First-principles data

With r2SCAN with HSE06 band edges, we obtain for Al on Ti's site in HfTiO4 [P-1] a ZPL position for electron capture by a center of charge 0 of 3.83 eV, a reorganisation energy λ for electron capture by a centre of charge 0 of 1.14 eV, a mean phonon energy of the q → q − 1 electron-capture transition with q = 0 of 52 meV, a HR factor S, lower limit (e⁻ capture, charge state 0) of 21.8, a classical ΔEb for nonradiative electron capture at charge 0 of 1.59 eV and an emission peak energy for radiative electron capture in charge state 0 of 2.69 eV.
Calculations on the point defect Sc_Mg in calcite-type MgCO3 with r2SCAN with HSE06 band edges yield a ZPL energy for hole capture by the 0 charge state of 5.65 eV, a relaxation energy for hole capture in charge state 0 of 0.87 eV, a mean energy of the phonons coupled to hole capture by a centre of charge 0 of 100 meV, a lower bound on the electron–phonon coupling strength (Huang–Rhys S) for hole capture at defect charge 0 of 8.7, a classical hole capture barrier (q = 0) of 6.58 eV and an emission peak energy for radiative hole capture in charge state 0 of 4.78 eV.
Calculations on the point defect V_K in KZr(HPO4)(PO4) [P2/c] (site 2e at 0 0.02 0.25) with r2SCAN with HSE06 band edges (remark: further charges may be stable) yield a ZPL position for electron capture by a center of charge 0 of 4.43 eV, a reorganisation energy λ for electron capture by a centre of charge 0 of 1.67 eV, a mean phonon energy of the q → q − 1 electron-capture transition with q = 0 of 116 meV, a classical ΔEb for nonradiative electron capture at charge 0 of 1.14 eV, an emission peak energy for radiative electron capture in charge state 0 of 2.76 eV and a 300 K emission peak width (FWHM) for capture of a CBM electron by the 0 charge state of 1.05 eV.
With r2SCAN with HSE06 band edges, we obtain for the point defect V_O in InSbO4 [P21/c] (site 4e at 0.17 0.17 0.37) (remark: further charges may be stable) a ZPL energy for hole capture by the +1 charge state of 1.97 eV, a relaxation energy for hole capture in charge state +1 of 1.04 eV, a mean energy of the phonons coupled to hole capture by a centre of charge +1 of 49 meV, a lower bound on the electron–phonon coupling strength (Huang–Rhys S) for hole capture at defect charge +1 of 21.1, a classical hole capture barrier (q = +1) of 0.21 eV and an emission peak energy for radiative hole capture in charge state +1 of 0.93 eV.
Calculations on the point defect H_i in Ga2SbP [I-42d] with r2SCAN with HSE06 band edges yield a ZPL energy for hole capture by the 0 charge state of 1.10 eV, a relaxation energy for hole capture in charge state 0 of 0.32 eV, a mean energy of the phonons coupled to hole capture by a centre of charge 0 of 116 meV, a classical hole capture barrier (q = 0) of 0.48 eV, an emission peak energy for radiative hole capture in charge state 0 of 0.78 eV and a photoluminescence linewidth at 300 K for recombination of a valence-band hole with the defect in charge state 0 of 0.46 eV.
With r2SCAN with HSE06 band edges, we obtain for the point defect N_P in RuSi4P4 [P1] (site 1a at 0.77 0.64 0.56) (remark: further charges may be stable) a ZPL energy for hole capture by the -2 charge state of 2.03 eV, a relaxation energy for hole capture in charge state -2 of 0.75 eV, a mean energy of the phonons coupled to hole capture by a centre of charge -2 of 25 meV, a lower bound on the electron–phonon coupling strength (Huang–Rhys S) for hole capture at defect charge -2 of 30.3, a classical hole capture barrier (q = -2) of 0.55 eV and an emission peak energy for radiative hole capture in charge state -2 of 1.28 eV.
Calculations on Li on Sb's site in Li3SbO4 [P2/c] with r2SCAN with HSE06 band edges yield a ZPL position for electron capture by a center of charge -1 of 2.60 eV, a reorganisation energy λ for electron capture by a centre of charge -1 of 1.86 eV, a mean phonon energy of the q → q − 1 electron-capture transition with q = -1 of 78 meV, a HR factor S, lower limit (e⁻ capture, charge state -1) of 24.0 and a classical ΔEb for nonradiative electron capture at charge -1 of 0.07 eV.
With DD-RSH-CAM, we obtain for the point defect Mg_Y in cubic Y2O3 [Ia-3] (site 24d at 0.28 0 0.25) (remark: further charges may be stable) a ZPL position for electron capture by a center of charge 0 of 4.74 eV, a reorganisation energy λ for electron capture by a centre of charge 0 of 1.49 eV, a mean phonon energy of the q → q − 1 electron-capture transition with q = 0 of 48 meV, a HR factor S, lower limit (e⁻ capture, charge state 0) of 30.9, a classical ΔEb for nonradiative electron capture at charge 0 of 1.78 eV and an emission peak energy for radiative electron capture in charge state 0 of 3.25 eV.